Formula & Symmetry & Case & Theory & Remark & Result \\
\hline
Na3B7O12 & P-1 & - & HSE & - & calculated electronic band gap 6.72 eV \\
ThSe & P4/nmm & (001) surface & r²SCAN & - & γ_surf 0.62 J m-2 \\
BaZrB2O6 & #167 & - & G0W0 with the Bethe-Salpeter equation (from r²SCAN) & - & calculated optical gap E_opt from G_0W_0 plus the Bethe-Salpeter equation 6.02 eV; energy of the lowest-lying direct excitonic state at the G₀W₀+BSE level 6.02 eV; calculated Eb of the optical-gap exciton 1.13 eV \\
MgCdZn2S4 & I-4 & carriers: electrons & a model fitted to full electron-phonon transport (PBEsol, on bands fitted to HSE06's) & - & peak thermoelectric power factor for electron doping 3.8 μW/(cm K²) \\
Ba4GaO & P21/m & (11-1) surface & r²SCAN & - & γ_surf 0.34 J m-2 \\
AlZnAsS & #160 & temperature: 300 & HSE & - & BTE-predicted c-direction phonon thermal conductivity κph at 300 K in HSE06 17.82 W/mK \\
(10-13) SnGeTe3 surface & #162 & - & r²SCAN+rVV10 & - & WF 5.01 eV \\
(210) In5NaS8 surface & #216 & - & r²SCAN+rVV10 & - & γ_surf 0.55 J m-2 \\
tetragonal chalcocite (Cu2S) & - & - & r²SCAN+rVV10 & - & shear modulus μ 33 GPa; elastic modulus (E) 90 GPa \\
BaSrZrNbO6 & F-43m & (110) surface & r²SCAN & - & WF 2.68 eV \\
CdRh4Tm3 & #166 & - & r²SCAN & - & E_form -0.89 eV atom⁻¹ \\
HoSeF & Pnma & - & rev-vdW-DF2 & with a line 89% as strong at 189 cm⁻¹ & frequency ω of the phonon with the highest Raman intensity 151.2 cm⁻¹ \\
(010) VTi5C3 surface & #12 & - & r²SCAN & - & WF 3.45 eV \\
(11-2) Pb2Ag3Cl7 surface & #8 & - & r²SCAN+rVV10 & - & γ_surf 0.42 J m-2 \\
Ti3Zr2Pb5O15 & #25 & gap: own, wavelength: 633, pitch: 285, height: 316 & Meep, on r²SCAN & - & metalens zone efficiency at 633 nm 63 % \\
Ta6Nb3Te2S3 & P21/m & (001) surface & r²SCAN+rVV10 & - & γ_surf 0.72 J m-2 \\